{"formula": "SiO2 on Si0.75Ge0.25(001) pseudomorphic to Si", "case": "Si dangling bond (backed by two Si and one Ge, a centre of the Pb family) with added O near the interface, at a depth of 0.9 Å in the Si0.75Ge0.25 from interface 1", "xc": "TASK", "remark": "one site in one model; shallow levels aren't counted; a lower structure may be missing; the passivant also bonds to other atoms; includes a wider rearrangement of the stack; its rebonding leaves an atom further out short of a bond", "stable charge state at the VBM of Si0.75Ge0.25 [e]": 0.00, "stable charge state at the CBM of Si0.75Ge0.25 [e]": -1}